Simulation summary

- BaCo(CO3)2 in R-3: r2SCAN largest atomic moment 2.59 μB, magnetisation 0.00 T, lead of parallel spins over the best other order -13 meV per magnetic atom